{"compound": "La2Ge3Si", "space_group": "Imm2, no. 44", "method": "r²SCAN", "number of electrons in occupied 4p states per Ge atom": 2.7, "occupied Ge 4p band centre relative to EF [eV]": -3.40, "number of electrons in occupied 3p states per Si atom": 2.7, "occupied Si 3p band centre relative to EF [eV]": -3.56}
{"compound": "Zn2Cr2O7", "space_group": "Cm, no. 8", "method": "r²SCAN+U", "number of electrons in occupied 3d states per Zn atom": 9.9, "centroid of the occupied Zn 3d PDOS (E_VBM = 0) [eV]": -5.45, "number of electrons in occupied 3d states per Cr atom": 3.9, "centroid of the occupied Cr 3d PDOS (E_VBM = 0) [eV]": -4.73, "number of electrons in occupied 2p states per O atom": 4.9, "centroid of the occupied O 2p PDOS (E_VBM = 0) [eV]": -4.07}